Simulation summary

Task: estimate the PBE result for Ca7Ni4Sn13 (P4/m).
Answer: maximum spin magnetic moment on a single atom 0.000 μ_B

Task: estimate the PBEsol result for Pt6FeMn (Fm-3m).
Answer: magnetization M 1.10 μB/atom